First-principles data

Compound & Space group & Case & Method & Remark & Result & measured \\
\hline
CsYCdSe3 & Cmcm & - & r2SCAN+rVV10 with HSE06 band edges & - & p-type pinning level above the valence band edge 0.04 eV; n-type Fermi-level limit below the conduction band edge 0.76 eV & - \\
BC8 silicon & - & (211) surface, terminated by a half-occupied layer of Si, with Si beneath & r²SCAN & - & specific surface energy 1.1 J m-2 & Si (Fd-3m): surface energy = 1.24 J/m² (single crystal, solid-vapour) \\
Y2CoC & Immm & - & r2SCAN+rVV10 & - & net magnetization 0.0 μB per atom & - \\
β-SrCN2 & R-3m & Ni on Sr's site & r2SCAN with HSE06 band edges & - & number of unpaired electrons (q = +1) 1; number of unpaired electrons (q = 0) 2; number of unpaired electrons (q = -1) 1; number of unpaired electrons (q = -2) 0.00 & - \\
MgGa2O4 (magnesium gallate) & P4122 & (110) surface, terminated by a half-occupied layer of Ga, with MgGaO4 and Ga beneath, from the bulk band edges & HSE06 & - & ionization energy 7.5 eV & - \\
B-Nb2O5 & C2/c & interstitial H, in the growth that favours it most & r2SCAN with HSE06 band edges & further charges may be stable & ΔEf(q = +1) with the Fermi energy at the VBM -2.53 eV; ΔEf(q = 0) with the Fermi energy at the VBM 1.10 eV & - \\
Ce2Pt2Cd & P4/mbm & (201) surface, terminated by a half-occupied layer of Cd, with Ce beneath & r²SCAN & - & outward displacement of the outermost Cd atoms relative to the slab centre -0.31 Å & - \\
Ta4C3N & Pm-3m & V_C^{×}, C-rich & r²SCAN & - & defect formation energy 0.4 eV & - \\
AlN (aluminum nitride) & - & Y_Al-N_i complex & HSE06 & - & metastable ε(1-/2-) − Ev 5.49 eV; metastable Ec − ε(1-/2-) 0.11 eV; metastable ε(2-/3-) − Ev 4.17 eV; metastable Ec − ε(2-/3-) 1.43 eV & - \\
ordered inverse spinel magnesium orthostannate & P4122 & (100) surface, terminated by Mg (out of Mg2O2), with 2 O beneath, from the bulk band edges & r²SCAN & - & E_vac − E_CBM 2.4 eV & - \\
ordered LiTa0.25Nb0.75O3 & R3 & Ti_Ta & HSE06 & further charges may be stable & ε(3+/2+) − Ev 1.26 eV; Ec − ε(3+/2+) 3.85 eV; ε(2+/1-) − Ev 1.35 eV; Ec − ε(2+/1-) 3.77 eV & - \\
ordered Sb2Se0.75S2.25 & P-1 & Tb_Sb, site 2i at 0.14 0.82 0.53, in the growth that favours it most & r2SCAN+rVV10 with HSE06 band edges & further charges may be stable & defect formation enthalpy with the Fermi energy at midgap 0.23 eV & - \\
InP (indium phosphide) & - & migration of the Si interstitial, q=+2 & r²SCAN & - & three-dimensional diffusion barrier 1.26 eV & - \\
brannerite cadmium metavanadate & - & Mo_V & r2SCAN with HSE06 band edges & further charges may be stable & luminescence band width at room temperature for capture of a hole by the defect with charge 0 0.44 eV & - \\
Sm2CoScO6 & P21/c & O_i, in the growth that favours it most & r2SCAN with HSE06 band edges & further charges may be stable & defect formation enthalpy with the Fermi energy at midgap 2.75 eV & - \\
Sr3Te2S & P-3m1 & (10-10) surface, terminated by Sr (out of SrTe), with Te (out of SrTe) and SrS beneath & r2SCAN+rVV10 & - & lowest empty surface level below the bottom of the conduction band 0.51 eV; azimuthally averaged tensile surface stress -0.6 N/m & - \\